Calculated properties

Within CCSD(T)//PBE0-D3(BJ), the gas-phase reaction Li(NMe2) → Li + NMe2 (remark: not checked against measurements) is found to have a bond dissociation enthalpy (BDE) at 298 K of 243.4 kJ/mol.

the gas-phase reaction AlCl2(hfac) → AlCl2 + hfac (hfac: hexafluoroacetylacetonato) was studied in ωB97M(2)//PBE0-D3(BJ) (remark: not checked against measurements), where its bond dissociation enthalpy (BDE) at 298 K equals 573.4 kJ/mol.

the gas-phase reaction InCl3(NHMe2) → InCl3 + HNMe2 was studied in CCSD(T)//PBE0-D3(BJ), where its bond dissociation enthalpy (BDE) at 298 K equals 149.1 kJ/mol.

Within r2SCAN-D4//PBE0-D3(BJ), the gas-phase reaction ZnH(NMe2) → Zn(NMe2) + H is found to have a bond dissociation enthalpy (BDE) at 298 K of 330.6 kJ/mol.

Within ωB97M-V//PBE0-D3(BJ), the gas-phase reaction Mo(CO)5(NCMe) → Mo(CO)5 + MeCN (NCMe: acetonitrile) (remark: this method missed its lab check) is found to have a bond dissociation enthalpy (BDE) at 298 K of 117.8 kJ/mol, a reaction free energy at 298 K and 1 bar of 72 kJ/mol, a reaction free energy at 500 K and 1 bar of 38 kJ/mol and a reaction free energy at 700 K and 1 bar of 5 kJ/mol.

Within ωB97M(2)//PBE0-D3(BJ), the gas-phase reaction MoF5Cl → MoF5 + Cl is found to have a bond dissociation enthalpy (BDE) at 298 K of 204.2 kJ/mol.

Within CCSD(T)//PBE0-D3(BJ), the gas-phase reaction RhCp(CO)(OH2) → RhCp(OH2) + CO (remark: not checked against measurements) is found to have a bond dissociation enthalpy (BDE) at 298 K of 212.0 kJ/mol.

Within PBE0-D3(BJ), the gas-phase reaction Fe(PF3)5 → Fe(PF3)4 + PF3 (remark: this method missed its lab check) is found to have a bond dissociation enthalpy (BDE) at 298 K of 159.3 kJ/mol and a reaction entropy ΔS_r (298 K, 1 bar) of 224 J/(mol K).

the gas-phase reaction Y(mmp)3 → Y(mmp)2 + mmp (mmp: 1-methoxy-2-methyl-2-propoxo) was studied in ωB97M(2)//PBE0-D3(BJ) (remark: not checked against measurements; the functionals disagree widely), where its bond dissociation enthalpy (BDE) at 298 K equals 546.1 kJ/mol.

the gas-phase reaction TiCp(OH)3 → TiCp(OH)2 + OH was studied in CCSD(T)//PBE0-D3(BJ) (remark: not checked against measurements), where its bond dissociation enthalpy (BDE) at 298 K equals 396.9 kJ/mol.

the gas-phase reaction ZrCl3(NCO) → ZrCl3 + NCO was studied in ωB97M-V//PBE0-D3(BJ) (remark: not checked against measurements), where its bond dissociation enthalpy (BDE) at 298 K equals 480.9 kJ/mol, its reaction free energy at 298 K and 1 bar equals 432 kJ/mol, its reaction free energy at 500 K and 1 bar equals 398 kJ/mol and its reaction free energy at 700 K and 1 bar equals 364 kJ/mol.

Within r2SCAN-D4//PBE0-D3(BJ), the gas-phase reaction Ti(NMe2)4 → Ti(NMe2)3 + NMe2 (remark: not checked against measurements) is found to have a bond dissociation enthalpy (BDE) at 298 K of 323.8 kJ/mol.

Within ωB97M-V//PBE0-D3(BJ), the gas-phase reaction Ti(NH2)(NMe2)3 → Ti(NH2)(NMe2)2 + NMe2 (remark: not checked against measurements; unsure, as CCSD(T) disagrees) is found to have a bond dissociation enthalpy (BDE) at 298 K of 309.5 kJ/mol, a reaction free energy at 298 K and 1 bar of 253 kJ/mol, a reaction free energy at 500 K and 1 bar of 213 kJ/mol and a reaction free energy at 700 K and 1 bar of 175 kJ/mol.

the gas-phase reaction RhCp(cod) → RhCp + cod (cod: 1,5-cyclooctadiene) was studied in r2SCAN-D4//PBE0-D3(BJ) (remark: not checked against measurements), where its bond dissociation enthalpy (BDE) at 298 K equals 382.0 kJ/mol.

Within PBE0-D3(BJ), the gas-phase reaction SeCl(OiPr) → SeCl + OiPr (remark: not checked against measurements) is found to have a bond dissociation enthalpy (BDE) at 298 K of 226.4 kJ/mol and a reaction entropy ΔS_r (298 K, 1 bar) of 162 J/(mol K).

Within PBE0-D3(BJ), the gas-phase reaction InCl2(Me-amd) → InCl2 + Me-amd (Me-amd: N,N'-dimethylacetamidinato) (remark: not checked against measurements) is found to have a bond dissociation enthalpy (BDE) at 298 K of 323.8 kJ/mol and a reaction entropy ΔS_r (298 K, 1 bar) of 179 J/(mol K).

the gas-phase reaction MnCp(CO)2(SMe2) → MnCp(CO)2 + Me2S was studied in PBE0-D3(BJ) (remark: this method missed its lab check; a ground state's spin is unsure), where its bond dissociation enthalpy (BDE) at 298 K equals 124.8 kJ/mol and its reaction entropy ΔS_r (298 K, 1 bar) equals 200 J/(mol K).

the gas-phase reaction NbCl4(NEtMe) → NbCl4 + NEtMe was studied in PBE0-D3(BJ) (remark: not checked against measurements), where its bond dissociation enthalpy (BDE) at 298 K equals 235.3 kJ/mol and its reaction entropy ΔS_r (298 K, 1 bar) equals 192 J/(mol K).

Within ωB97M(2)//PBE0-D3(BJ), the gas-phase reaction Te(NiPr2)2 → Te(NiPr2) + NiPr2 (remark: not checked against measurements) is found to have a bond dissociation enthalpy (BDE) at 298 K of 169.0 kJ/mol.

the gas-phase reaction ZnMe(hfac) → ZnMe + hfac (hfac: hexafluoroacetylacetonato) was studied in ωB97M-V//PBE0-D3(BJ) (remark: not checked against measurements), where its bond dissociation enthalpy (BDE) at 298 K equals 432.3 kJ/mol, its reaction free energy at 298 K and 1 bar equals 379 kJ/mol, its reaction free energy at 500 K and 1 bar equals 340 kJ/mol and its reaction free energy at 700 K and 1 bar equals 301 kJ/mol.

Within PBE0-D3(BJ), the gas-phase reaction InF3(py) → InF3 + pyridine (py: pyridine) (remark: this method missed its lab check) is found to have a bond dissociation enthalpy (BDE) at 298 K of 149.9 kJ/mol and a reaction entropy ΔS_r (298 K, 1 bar) of 135 J/(mol K).

the gas-phase reaction YCp2(SMe) → YCp2 + SMe was studied in r2SCAN-D4//PBE0-D3(BJ) (remark: not checked against measurements), where its bond dissociation enthalpy (BDE) at 298 K equals 372.8 kJ/mol.

Within r2SCAN-D4//PBE0-D3(BJ), the gas-phase reaction Ti(iBu)Cl3 → TiCl3 + iBu is found to have a bond dissociation enthalpy (BDE) at 298 K of 214.7 kJ/mol.

the gas-phase reaction HfCp2Cl2 → HfCpCl2 + Cp was studied in PBE0-D3(BJ) (remark: not checked against measurements), where its bond dissociation enthalpy (BDE) at 298 K equals 374.1 kJ/mol and its reaction entropy ΔS_r (298 K, 1 bar) equals 222 J/(mol K).

the gas-phase reaction MoFCl4 → MoFCl3 + Cl was studied in ωB97M(2)//PBE0-D3(BJ), where its bond dissociation enthalpy (BDE) at 298 K equals 208.5 kJ/mol.

the gas-phase reaction Pt(CO)3(PEt3) → Pt(CO)3 + PEt3 was studied in ωB97M(2)//PBE0-D3(BJ) (remark: not checked against measurements), where its bond dissociation enthalpy (BDE) at 298 K equals 132.9 kJ/mol.

the gas-phase reaction AlMe2(OiPr) → AlMe2 + OiPr was studied in ωB97M-V//PBE0-D3(BJ) (remark: not checked against measurements), where its bond dissociation enthalpy (BDE) at 298 K equals 499.0 kJ/mol, its reaction free energy at 298 K and 1 bar equals 448 kJ/mol, its reaction free energy at 500 K and 1 bar equals 410 kJ/mol and its reaction free energy at 700 K and 1 bar equals 373 kJ/mol.

Within ωB97M-V//PBE0-D3(BJ), the gas-phase reaction Ir(allyl)(CO)2 → Ir(allyl)(CO) + CO (remark: not checked against measurements) is found to have a bond dissociation enthalpy (BDE) at 298 K of 236.6 kJ/mol, a reaction free energy at 298 K and 1 bar of 189 kJ/mol, a reaction free energy at 500 K and 1 bar of 156 kJ/mol and a reaction free energy at 700 K and 1 bar of 124 kJ/mol.

Within ωB97M(2)//PBE0-D3(BJ), the gas-phase reaction MgCl(NHtBu) → MgCl + NHtBu (remark: not checked against measurements) is found to have a bond dissociation enthalpy (BDE) at 298 K of 314.8 kJ/mol.

the gas-phase reaction Mg(SiH3)Cl → MgCl + SiH3 was studied in CCSD(T)//PBE0-D3(BJ) (remark: not checked against measurements), where its bond dissociation enthalpy (BDE) at 298 K equals 248.4 kJ/mol.

Within r2SCAN-D4//PBE0-D3(BJ), the gas-phase reaction InMe3(NH2Me) → InMe3 + MeNH2 (remark: this method missed its lab check) is found to have a bond dissociation enthalpy (BDE) at 298 K of 72.7 kJ/mol.

Within ωB97M-V//PBE0-D3(BJ), the gas-phase reaction Ni(CO)3(OH2) → Ni(CO)2(OH2) + CO (remark: this method missed its lab check) is found to have a bond dissociation enthalpy (BDE) at 298 K of 93.0 kJ/mol, a reaction free energy at 298 K and 1 bar of 51 kJ/mol, a reaction free energy at 500 K and 1 bar of 21 kJ/mol and a reaction free energy at 700 K and 1 bar of -10 kJ/mol.